Computed values

- a-SiO2 (4.1 OH/nm²), reaction O-H* + Ru(tmm)(CO)3 → O-Ru(CO)3(tmm·H)* (Ru(tmm)(CO)3 = tricarbonyl(trimethylenemethane)ruthenium) at a full inhibitor layer of pivalic acid (bound by tBuCOOH + OH* → C5H9O2* + H2O; 2.8 per nm²), 1.45 nm² cell, gas at 10 Pa: transition-state theory on ωB97M-V//r2SCAN+rVV10 (remark: not checked against measurements; one patch of a glass that a learned potential made; the slab has a lower form; with estimated vibrations) decadic logarithm of the rate coefficient in s⁻¹ for reaction out of the adsorbed state at 250 °C -10.2
- amorphous Si3N4 with 4.3 NH2 and 4.3 NH per nm², reaction [C2F3O2]* + HfCl4 → Cl* + [C2F3O2]HfCl3 at a full inhibitor layer of CF3COOH (bound by CF3COOH + NH2* → C2O2F3* + NH3; 3.4 per nm²), less one molecule per cell,, 1.16 nm² cell, gas at 10 Pa: transition-state theory on ωB97M-V//r2SCAN+rVV10 (remark: not checked against measurements; its edge-sharing tetrahedra may be unusually reactive; one patch of a glass that a learned potential made; the slab has a lower form; with estimated vibrations) decadic logarithm of the rate coefficient in s⁻¹ for reaction out of the adsorbed state at 250 °C -6.7
- bare W(110), reaction MoCp2H2 → MoH(C5H5)2* + H* (MoCp2H2 = bis(cyclopentadienyl)dihydridomolybdenum) at a full inhibitor layer of aniline (bound by aniline → C6H6N* + ½ H2; 2.0 per nm²), 1.48 nm² cell, gas at 10 Pa: transition-state theory on optB88-vdW//r2SCAN+rVV10 (remark: not checked against measurements; a spectator ligand has slipped on or left its metal; from a constrained structure, not a true saddle; with estimated vibrations) decadic logarithm of the rate coefficient in s⁻¹ for reaction out of the adsorbed state at 250 °C -0.5
- hydroxylated m-HfO2(-111) (2.3 terminal OH/nm², 2.3 bridging OH/nm²), reaction Hf(NMe2)4 → HfC6H18N3* + C2H6N(H)* (in which the surface's O-H bond parts, with what it took from the surface in brackets; Hf(NMe2)4 = tetrakis(dimethylamido)hafnium), 1.31 nm² cell, gas at 10 Pa: transition-state theory on rev-vdW-DF2//r2SCAN+rVV10 (remark: this method missed its lab check on sticking probabilities; with estimated vibrations) decadic logarithm of the rate coefficient in s⁻¹ for reaction out of the adsorbed state at 250 °C 3.7
- clean Ru(0001), reaction HfI4 → HfI3* + I* at a full inhibitor layer of 3-hexyne (bound by hexyne → C6H9* + ½ H2; 3.2 per nm²), less one molecule per cell,, 1.57 nm² cell, gas at 10 Pa: transition-state theory on optB88-vdW//r2SCAN+rVV10 (remark: not checked against measurements; from a constrained structure, not a true saddle; the inhibitors move aside, over an unknown barrier; the rate leaves out the wait in a deeper state, so may be far too fast; the top may be a constrained point on the way into the layer; with estimated vibrations) decadic logarithm of the rate coefficient in s⁻¹ for reaction out of the adsorbed state at 250 °C 8.5
- a-Al2O3 (7.2 OH/nm²), reaction O-H* + AlMe2(OiPr) → O-AlMe2* + iPrOH (AlMe2(OiPr) = isopropoxodimethylaluminium) at a full inhibitor layer of aniline (bound by aniline + OH* → C6H6N* + H2O; 4.5 per nm²), less one molecule per cell,, 1.11 nm² cell, gas at 10 Pa: transition-state theory on rev-vdW-DF2//r2SCAN+rVV10 (remark: not checked against measurements; an unconfirmed saddle; one patch of a glass that a learned potential made; the slab has a lower form; with estimated vibrations) decadic logarithm of the rate coefficient in s⁻¹ for reaction out of the adsorbed state at 250 °C 5.0
- amorphous MoO3 with 4.1 OH per nm² (a model of molybdenum's native oxide), reaction O-[C6H11]* + HfCl4 → O-HfCl3* + [C6H11]Cl at a full inhibitor layer of 3-hexyne (bound by hexyne + H* → C6H11*; 2.7 per nm²), less one molecule per cell,, 1.46 nm² cell, gas at 10 Pa: transition-state theory on rev-vdW-DF2//r2SCAN+rVV10 (remark: not checked against measurements; a structure isn't fully relaxed; from a constrained structure, not a true saddle; one patch of a glass that a learned potential made; with estimated vibrations) decadic logarithm of the rate coefficient in s⁻¹ for reaction out of the adsorbed state at 250 °C -5.9